DFT results

Task: estimate the DFT (r2SCAN) result for a Cd-on-Si substitution (Cd_{Si}) in 4H-carborundum (P6_3mc, #186) (lattice site of multiplicity 2 and Wyckoff letter b, bonded to 4 C, bond lengths averaging 1.89 Å) (remark: this charge state isn't settled).
Answer: Bader charge on Cd for defect charge state q = +1 0.81 e

Task: estimate the DFT (PBEsol) result for Cl atom adsorption on the (100) surface of cubic copper (Fm-3m, #225) (unreconstructed vicinal (9 -1 1) surface, steps along [011], terrace width 11.4 Å, one Cl per 7.6 Å of step length, Cl at a step site, bound to 1 step-edge Cu) (remark: not checked against measurements; on a coarse k-mesh; may be a saddle).
Answer: energy relative to the most stable step site 0.53 eV

Task: estimate the ωB97M-V//ωB97X-D3(BJ) result for the gas-phase dissociation B(SiMe3)Cl2 → BCl2 + SiMe3 (remark: not checked against measurements).
Answer: 0 K bond dissociation energy 3.95 eV

Q: What does ωB97X-D3(BJ) give for the gas-phase oxidative addition Ru(PhEt) + NH3 → RuH(PhEt)(NH2) (PhEt: ethylbenzene)?
A: The length of the reacting N–H bond in the second reactant is 1.01 Å, the N–H Mayer bond order in the second reactant (reacting bond) is 1.00 and the charge on the nitrogen centre in the second reactant by Hirshfeld partitioning is -0.33 e.

Task: estimate the DFT (r2SCAN) result for interstitial H (charge -1; with two electrons trapped on metals) in non-crystalline In–Ga–Zn oxide with [In]:[Ga]:[Zn] = 4:1:1 (remark: not checked against measurements; a learned potential made the glass; without the cell's charged background, about 0.2 eV higher per unit of positive charge; with the core hole its sign may differ; some sites may ionize in a larger cell; some sites aren't minima in HSE06; some sites include a lasting rearrangement of the glass; most sites are probably less stable than at charge +1).
Answer: initial-state O 1s binding energy shift (averaged over non-hydroxyl O within 4 Å of the defect, relative to the same atoms in the defect-free structure, mean of 16 sites) -0.06 eV, initial-state O 1s binding energy shift (averaged over non-hydroxyl O within 4 Å of the defect, relative to the same atoms in the defect-free structure, minimum of 16 sites) -0.20 eV and O 1s core-level shift ΔE_B in the initial-state approximation, averaged over O within 4 Å of the defect excluding hydroxyl groups and referenced to those atoms without the defect (highest value among 16 sites) 0.11 eV

Task: estimate the HSE06 ΔSCF on r²SCAN geometries result for Hf on Si's site in zinc-blende SiGe (F-43m) (an ordered alloy, charge 0, atom: Si with 4 Ge at 2.39 to 2.41 Å, 4.0 Å from the defect) (remark: such values missed their lab check; one k-point can split like atoms by about 0.3 eV; the frozen core may make Si's shifts 10 to 20% too large).
Answer: Si 2p core-level binding energy shift from the defect-free crystal 0.03 eV

Q: What does r²SCAN+rVV10 give for Ge-doped polar orthorhombic ZrO2 (Pca2₁) with Ge on 3.12% of cation sites (fully relaxed (zero stress), one Zr31GeO64 SQS realization, single ferroelectric domain, Voigt axes 1 ∥ long lattice vector and 3 ∥ P counted from fluorite) (remark: not checked against measurements)?
A: The e33 is -1.74 C/m², the e31 is -1.95 C/m², the e32 is -1.99 C/m², the e15 is -0.31 C/m² and the e24 is 0.83 C/m².

Task: estimate the PBE0-D3(BJ)//ωB97X-D3(BJ) result for the gas-phase silylation WH2Cp2 + SiH2Cl2 → WH(SiHCl2)Cp2 + H2 (remark: not checked against measurements).
Answer: ΔH‡(298 K) relative to separated reactants on the singlet surface 117.2 kJ/mol

Task: estimate the PBEsol ΔSCF on r²SCAN+rVV10 geometries result for a Cl atom (in Cl3Hf; bonded to Hf; one of 3 alike) of the adsorbed product of the step O-H* + HfCl4 → O-HfCl3* + HCl on (111) face of silicon in which each topmost atom carries one OH (adsorbate coverage of 0.87 per nm²) (remark: its lab check passed, but had no case like this; an idealized termination; the product may have lower forms).
Answer: binding energy E_b of the chlorine 2p3/2 level with respect to the vacuum level of the surface without adsorbates (calibrated to one measured line) 203.01 eV

Task: estimate the HSE06 on r²SCAN geometries result for an In atom (bonded to 5 O at 2.03 to 2.20 Å) in amorphous InGaZnO4 of low density (4.75 g/cm³) (defect-free, quenched sample 2) (remark: such values missed their lab check, which had only other elements; a learned potential made the glass).
Answer: ¹¹⁵In C_Q -290 MHz

Q: What does r²SCAN-D4//ωB97X-D3(BJ) give for electron-impact ion-pair formation from gas-phase SnH2(CO) producing SnH2⁻ and CO⁺ (remark: not checked against measurements)?
A: The thermochemical threshold at 0 K is 13.11 eV.

Task: estimate the scalar-relativistic ωB97M-V result for a pair of neutral In and Sn atoms in vacuum (lowest state identified, atoms colliding head-on, vs. initial relative kinetic energy) (remark: not checked against measurements).
Answer: r_min at 1000 eV 0.725 Å and r_min at 3000 eV 0.524 Å

Q: What does r²SCAN+rVV10 give for gold cluster (n = 3) on a bare MgO(100) substrate (most stable 3D or vertical isomer)?
A: The min. d(Au–Au), intracluster is 2.55 Å, the d_min to surface O is 2.23 Å, the Bader charge transfer from the cluster to the support (positive when the cluster loses electrons) is -0.49 e, the cluster net spin magnetic moment from Hirshfeld analysis is 0.7 μB and the adhesion energy relative to the free cluster frozen in its supported geometry (positive = bound) is 2.61 eV.

Task: estimate the LC-ωPBE-D3(BJ)/SMD//B3LYP-D4 result for the aqueous cleavage of the Si-O bond of Si(OH)2-O in the ring Si(OH)2O(Si(OH)2O) (a cluster model of strained SiO2) by HF with H3O⁺ (associative reaction path, 1 M etchant as a preformed complex, 3 added explicit waters) (remark: this method missed its lab check).
Answer: reactant-complex free energy at 25 °C, referenced to the free reactants 25.8 kJ/mol, free energy of activation from the separated reactants to the first transition state at 25 °C (Si–F bond formation with 2 hydrogen transfers) 35.7 kJ/mol, ΔG for forming the first intermediate, an adduct, from the separate reactants at 25 °C -7.5 kJ/mol, G(INT2, adduct) − G(separated reactants) at 25 °C -3.9 kJ/mol and Gibbs free energy change from the separated reactants to the product complex at 25 °C -79.4 kJ/mol

Task: estimate the hybrid DFT (HSE06) result for Pd_Mo point defect in suspended monolayer 2H-MoTe2 (remark: r2SCAN+rVV10 and HSE06 give different structures; such sites, shapes and spins missed their lab check).
Answer: d(Pd–Te) to the nearest neighbour at q = +1 2.64 Å and Bader partial charge on the Pd atom, cell charge +1 -0.30 e

Q: What does DFT (LDA) give for a cell of 16 MgO formula units in the NaCl structure with 2 Be substituting for Mg (model: one quasi-random cell, film orientation: (001), biaxial strain: +1%, space group: P1) (remark: not checked against measurements)?
A: The E(strained) − E(stress-free) is 3.0 meV per formula unit and the mean in-plane stress σ_∥ (tension positive) is 2.7 GPa.

Task: estimate the r²SCAN + T-matrix and Boltzmann transport result for a W-on-Al substitution (W_{Al}) in zincblende aluminium arsenide (F-43m, #216) (q = +1, S = 2/2, without phonon–carrier scattering, n_def = 1×10²⁰ cm⁻³) (remark: this method missed its lab check on dopants that give free carriers; the defect's scattering is probably a little low; leaves out scattering by the defect's spin or reorientation).
Answer: mean phonon-defect scattering rate τ⁻¹ at a frequency of 0.5 THz 0.081 ns⁻¹, mean phonon-defect scattering rate τ⁻¹ at a frequency of 1 THz 1.8 ns⁻¹, mean phonon-defect scattering rate τ⁻¹ at a frequency of 1.5 THz 22 ns⁻¹, mean phonon-defect scattering rate τ⁻¹ at a frequency of 2 THz 180 ns⁻¹, mean phonon-defect scattering rate τ⁻¹ at a frequency of 3 THz 62 ns⁻¹ and mean phonon-defect scattering rate τ⁻¹ at a frequency of 4 THz 55 ns⁻¹

Task: estimate the HISS result for the V_O-2H complex in a-GaZnO with Ga:Zn = 1:2 (7 electron-trapping sites sampled, Fermi level at the CBM) (remark: a learned potential made the glass; not checked against measurements).
Answer: proportion of sites with a stable charge of 0 86 % and proportion of sites with a stable charge of +2 14 %

Q: What does r²SCAN on r²SCAN+rVV10 geometries give for a Mo atom (in MoO2; bonded to 2 O, and to 2 Ru of the surface) of the adsorbed product of the step MoO2Cl* → MoO2* + Cl* (earlier: MoO2Cl2 dissociates at its bond to Cl) on clean Ru(0001) surface (adsorbate coverage of 0.99 per nm²) (remark: the product may have lower forms)?
A: The ground-state q_Bader(Mo) is 1.69 e, the net Bader charge of the core-ionized molybdenum atom, core-hole charge included is 1.25 e and the extra electrons in the adsorbate's Bader volumes with the core hole relative to the ground state (overestimate of charge transfer) is 1.23.

Task: estimate the detailed balance with unit sticking on RPBE//rev-vdW-DF2 result for Mo(321) with adsorbed CH2CHCCH (remark: the same calculation in rev-vdW-DF2 missed its lab check on binding energies).
Answer: log10 of the desorption rate constant in s⁻¹ at 200 °C -19.8, log10 of the desorption rate constant in s⁻¹ at 300 °C -13.0 and log10 of the desorption rate constant in s⁻¹ at 400 °C -8.2

Task: estimate the rev-vdW-DF2 result for pseudomorphic niobium on tungsten (100) (remark: the same calculation in r2SCAN+rVV10 missed its lab check on wetting).
Answer: energy per atom to add ML 1, referenced to strain-free bulk metal (negative if wetting) -0.83 eV, ΔE per atom for adding monolayer 2 from unstrained bulk metal -0.04 eV, ΔE per atom for adding monolayer 3 from unstrained bulk metal -0.10 eV, change in surface energy on adding the first monolayer, relative to the bulk metal -1.32 J m-2 and subsurface burial energy of the first monolayer, per atom (negative if burial is favored) 0.86 eV

Task: estimate the LC-ωPBE-D3(BJ)/SMD//B3LYP-D4 result for the aqueous cleavage of the Zr-N bond of Zr(OH)3-NHZr(OH)3 (a cluster model of the oxidised surface of a nitride of Zr) by acid hydrolysis with H3O⁺ (3 further explicit waters, etchant at 1 mol/L, hydrolysis) (remark: this method missed its lab check; includes the metal's uptake of water; the metal may hold too few waters; forms with a further bridge, which can be much lower, were left out).
Answer: reactant-complex free energy at 25 °C, referenced to the free reactants -160.7 kJ/mol and Gibbs free energy change from the separated reactants to the product complex at 25 °C -184.7 kJ/mol

Task: estimate the ωB97M-V//ωB97X-D3(BJ) result for the gas-phase ion-pair formation e⁻ + OsOCl4 → OsCl4⁺ + O⁻ + e⁻ (remark: not checked against measurements).
Answer: thermochemical threshold at 0 K 12.12 eV

Task: estimate the ωB97M-V/C-PCM//B3LYP-D4 result for the conversion of HF and Si(OH)2(CH2SiH3)2 to SiH3(CH3) and SiF(OH)2(CH2SiH3) in an aqueous medium (in pure water, 1 M undissociated molecules, continuum solvation only) (remark: checked against only a few measurements).
Answer: G(products) − G(reactants) at 25 °C -141.2 kJ/mol

Q: What does r²SCAN+rVV10 give for the reaction Si-N + HF → Si-F + H-N of one molecule with one Si-N bond in amorphous SiOCN with 11% H (modelled as Si40O40N18C10H14) (at one 1.72 Å bond picked as typical, with the attacked Si bonded to 2 O and 2 N, and the leaving N to 3 Si at angles of 122° and 127° to the bond) (remark: this method missed its lab check on reaction energies; the glass is a bond-switching model; the attacked bond doesn't fully break)?
A: The ΔG_rxn (25 °C, each gas at 1 bar) is 0.92 eV, the ΔG_rxn (400 °C, each gas at 1 bar) is 1.52 eV and the ΔG_rxn (900 °C, each gas at 1 bar) is 2.30 eV.

Q: What does r²SCAN+rVV10 give for a P4mm BaTiO3(001) slab between two RuO2-terminated SrRuO3(001) electrodes held at the same potential (17 cation planes thick, ending in BaO, cubic perovskite SrRuO3 strained to fit the film, abrupt single-domain model, with La in place of all the outermost cations at its top interface, polarized away from the top interface, reached by spontaneous reversal from the opposite polarity, planes counted from the interface that the polarization points away from) (remark: not checked against measurements)?
A: The average cation Bader charge in cation layer 7 is 1.56 e, the average cation Bader charge in cation layer 8 is 2.29 e, the average cation Bader charge in cation layer 9 is 1.56 e, the average cation Bader charge in cation layer 10 is 2.29 e, the average cation Bader charge in cation layer 11 is 1.56 e and the average cation Bader charge in cation layer 12 is 2.29 e.

Q: What does r²SCAN+rVV10 give for the reaction C5HF6O2* + H* → Hhfac at a full inhibitor layer of hexafluoroacetylacetone (enol) (bound by Hhfac + OH* → C5HO2F6* + H2O; 2.7 per nm²) on a-Al2O3 with a surface OH coverage of 7.2 per nm² (in-plane cell area 1.11 nm²) (remark: one patch of a glass that a learned potential made; the slab has a lower form)?
A: The d_TS(H–O) of the bond formed in the reaction is 1.07 Å, the O–H separation at the saddle point for the bond that breaks is 1.49 Å, the O–Al separation at the saddle point for the bond that breaks is 2.24 Å, the lower limit of the transition-state imaginary frequency is 431 cm^-1 and the ZPE correction to E_a is -0.11 eV.

Q: What does B2GP-PLYP-D3(BJ)//ωB97X-D3(BJ) give for the gas-phase dissociative electron attachment e⁻ + IrMeF3 → IrF3 + CH3⁻ (remark: not checked against measurements; a ground state's spin is unsure)?
A: The thermochemical threshold at 0 K is 2.18 eV.

Q: What does DD-r²SCAN give for an As-on-Si substitution neighboring an O self-interstitial (As_{Si}–O_{i}) in alpha-quartz silicon(IV) oxide (P3_221, #154) (lowest-energy structure taken separately for each charge) (remark: not checked against measurements)?
A: The V_rel (q = -1, E_F = VBM) is 31.7 Å3, the relaxation volume ΔV_rel of the -1 charge state, Fermi energy at the conduction band edge is 11.0 Å3, the ∂E^f/∂ε_biax, (001) plane, tensile ε > 0, q = -1, E_F = VBM is -196 meV/%, the lowest slope of formation energy vs. tensile strain among defect orientations, uniaxial stress along [100], charge -1, Fermi level at the valence band maximum is -110 meV/% and the formation energy change per unit tensile strain under [100] uniaxial stress, highest value over orientations, q = -1, E_F at the valence band maximum is -65 meV/%.

Task: estimate the RPBE result for the asymmetric Σ3 [1-10] tilt boundary with (110) and (114) boundary planes in RhAl with the CsCl structure (remark: not checked against measurements).
Answer: γ_GB 1.230 J m-2

Q: What does ωB97M-V//ωB97X-D3(BJ) give for dissociative electron attachment to gas-phase HfI4 yielding HfI3⁻ + I (remark: not checked against measurements; a ground state's spin is unsure; spin-contaminated)?
A: The thermochemical threshold at 0 K is 2.06 eV.

Q: What does r²SCAN+rVV10//rev-vdW-DF2 give for CHCHCHCHCH(ads) → CHCHCH(ads) + C2H2(ads) on CoSi2(111) with Si termination (remark: not checked against measurements)?
A: The ΔE of reaction with adsorbates at infinite separation is -0.22 eV.